ZnAgAsS₃ (Cc, monoclinic); r2SCAN; electron effective mass: 0.64 m_e
Pd₇Ca₃Si₄ (C2/m, monoclinic); r2SCAN; unscreened plasma energy of free electrons: 3.12 eV; least unscreened plasma energy over polarisations: 2.59 eV; lowest plasmon: 14.09 eV; plasmonic quality −ε1/ε2 at 633 nm: 0.27; sunlight absorbed by an opaque piece: 40 %; daylight through a 10 nm film: 29 %
BaCu₂As₂O₈ (P1̄, triclinic); r2SCAN; hole mass (at 8° from a): 25 m_e; hole mass (at 11° from c): 39 m_e
N₂H₇VO₅P (P2₁, monoclinic); r2SCAN+U+rVV10; elastic constant (C11): 67.0 GPa; elastic constant (C12): 36.8 GPa; elastic constant (C13): 37.6 GPa; elastic constant (C22): 90.2 GPa; elastic constant (C23): 30.3 GPa; elastic constant (C33): 62.0 GPa
Bi₂CmO₄I (P4/mmm, tetragonal); r2SCAN; distance to the next valence band of its spin: 0.63 eV
Ir₄Mg₈La (I4/mmm, tetragonal); r2SCAN; formation energy: -0.35 eV/atom
AuCu₃S₂ (P1, triclinic); r2SCAN; gap slope with pressure: -90.5 meV/GPa; computed gap slope with log volume: 4.56 eV; computed least direct gap slope with log volume: 1.46 eV; hydrostatic bulk modulus: 50.4 GPa
WY₂O₆ (P2₁2₁2₁, orthorhombic); r2SCAN with spin–orbit coupling; valence spin splitting: 0.00 meV; conduction spin splitting: 6 meV; conduction spin splitting coefficient α: 0.09 eV Å